First-principles data

[ωB97X-D3(BJ)] reactant adduct in the vapor-phase ligand-exchange step ZrCl4 + Al(CH3)3 → Zr(CH3)Cl3 + Al(CH3)2Cl, singlet state: Zr-Cl distance (bond that the reaction breaks) = 2.61 Å, Zr-Cl Mayer bond order (bond that the reaction breaks) = 0.52, Al-C distance (bond that the reaction breaks) = 2.01 Å, Al-C Mayer bond order (bond that the reaction breaks) = 0.79, Zr-C distance (bond that the reaction forms) = 2.59 Å, Zr-C Mayer bond order (bond that the reaction forms) = 0.39
[ωB97X-D3(BJ)] gaseous ZrCl3Br⁻, doublet, anion of: bromotrichlorozirconium: Zr-Cl distance (center to ligand) = 2.418 Å, Zr-Br distance = 2.574 Å, smallest Br-Zr-Cl angle = 101 degrees, largest Br-Zr-Cl angle = 128 degrees, smallest Cl-Zr-Cl angle = 101 degrees, largest Cl-Zr-Cl angle = 129 degrees
[ωB97X-D3(BJ)] gaseous ZrCl(NH2)2⁺, singlet, cation of: diamidochlorozirconium: Zr-Cl distance = 2.295 Å, Zr-N distance (center to ligand) = 1.966 Å, Cl-Zr-N angle = 117 degrees, N-Zr-N angle = 113 degrees
[ωB97X-D3(BJ)] gaseous ZrCl(NH2)⁺, doublet, cation of: amidochlorozirconium: Zr-Cl distance = 2.264 Å, Zr-N distance = 1.950 Å, Cl-Zr-N angle = 108 degrees
[ωB97X-D3(BJ)] gaseous ZrCl2I, name: dichloroiodozirconium: Zr-Cl distance (center to ligand) = 2.326 Å, Zr-I distance = 2.659 Å, Cl-Zr-Cl angle = 120 degrees, Cl-Zr-I angle = 120 degrees
[ωB97X-D3(BJ)] gaseous ZrCl3(OPh), name: trichloro(phenoxo)zirconium: Zr-Cl distance (center to ligand) = 2.333 Å, Zr-O distance = 1.882 Å, Cl-Zr-Cl angle = 110 degrees, smallest Cl-Zr-O angle = 108 degrees, largest Cl-Zr-O angle = 109 degrees
[PBE0-D3(BJ)] gaseous ZrCl3(OSiH3): Zr-Cl distance (centre to ligand) = 2.335 Å, Zr-O distance (centre to ligand) = 1.890 Å, intrinsic atomic orbital charge on the central Zr = 1.39 e, Bader charge on the central Zr = 2.46 e
[ωB97X-D3(BJ)] homogeneous gas reaction in which ZrCl4 and AlH3 swap ligands to yield ZrHCl3 and AlH2Cl: Zr-Cl distance (reacting bond in the first reactant) = 2.31 Å, Zr-Cl Mayer bond order (reacting bond in the first reactant) = 1.12, Hirshfeld charge on the Zr in the first reactant = 0.63 e, Al-H distance (reacting bond in the second reactant) = 1.59 Å, Al-H Mayer bond order (reacting bond in the second reactant) = 0.95, Hirshfeld charge on the Al in the second reactant = 0.49 e
[ωB97X-D3(BJ)] post-reactive complex for ZrCl4 + SiHCl3 → Zr(SiCl3)Cl3 + HCl (silylation, gas phase), singlet state: Zr-Cl distance (bond that the reaction breaks) = 2.81 Å, Zr-Cl Mayer bond order (bond that the reaction breaks) = 0.34, H-Si distance (bond that the reaction breaks) = 2.85 Å, H-Si Mayer bond order (bond that the reaction breaks) = 0.00, Zr-Si distance (bond that the reaction forms) = 2.67 Å, Zr-Si Mayer bond order (bond that the reaction forms) = 0.74
[PBE0-D3(BJ)] gaseous ZrCl3(OtBu): Zr-Cl distance (centre to ligand) = 2.347 Å, Zr-O distance (centre to ligand) = 1.856 Å, intrinsic atomic orbital charge on the central Zr = 1.36 e, Bader charge on the central Zr = 2.44 e
[ωB97X-D3(BJ)] intermediate minimum on the potential energy surface for the gas-phase ligand exchange ZrCl4 + AlH(CH3)2 → ZrHCl3 + Al(CH3)2Cl, in the singlet state, with the new bonds and those yet to be cleaved: Zr-Cl distance (bond that the reaction breaks) = 2.64 Å, Zr-Cl Mayer bond order (bond that the reaction breaks) = 0.48, Al-H distance (bond that the reaction breaks) = 1.67 Å, Al-H Mayer bond order (bond that the reaction breaks) = 0.51, Zr-H distance (bond that the reaction forms) = 2.06 Å, Zr-H Mayer bond order (bond that the reaction forms) = 0.43
[ωB97X-D3(BJ)] gaseous ZrCl(NH2)3, name: triamidochlorozirconium: Zr-Cl distance = 2.388 Å, Zr-N distance (center to ligand) = 2.029 Å, smallest Cl-Zr-N angle = 111 degrees, largest Cl-Zr-N angle = 112 degrees, N-Zr-N angle = 107 degrees
[ωB97X-D3(BJ)] gaseous ZrCl2Br2⁻, doublet, anion of: dibromodichlorozirconium: Zr-Cl distance (center to ligand) = 2.413 Å, Zr-Br distance (center to ligand) = 2.570 Å, Br-Zr-Br angle = 125 degrees, Br-Zr-Cl angle = 102 degrees, Cl-Zr-Cl angle = 128 degrees
[ωB97X-D3(BJ)] gaseous ZrCl(NMe2), name: chloro(dimethylamido)zirconium (remark: a ground state's spin is unsure): Zr-Cl distance = 2.374 Å, Zr-N distance = 2.008 Å, Cl-Zr-N angle = 131 degrees
[ωB97X-D3(BJ)] reactant complex (RC) for the ligand-exchange reaction ZrCl4 + SiH3N(CH3)2 → Zr(N(CH3)2)Cl3 + SiH3Cl in the gas phase, singlet state: Zr-Cl distance (bond that the reaction breaks) = 2.36 Å, Zr-Cl Mayer bond order (bond that the reaction breaks) = 0.99, Si-N distance (bond that the reaction breaks) = 1.80 Å, Si-N Mayer bond order (bond that the reaction breaks) = 0.83, Zr-N distance (bond that the reaction forms) = 2.44 Å, Zr-N Mayer bond order (bond that the reaction forms) = 0.32
[ωB97X-D3(BJ)] gaseous ZrCl3(NEt2)⁺, doublet, cation of: trichloro(diethylamido)zirconium: Zr-Cl distance (center to ligand) = 2.287 Å, Zr-N distance = 2.214 Å, smallest Cl-Zr-Cl angle = 110 degrees, largest Cl-Zr-Cl angle = 115 degrees, smallest Cl-Zr-N angle = 102 degrees, largest Cl-Zr-N angle = 109 degrees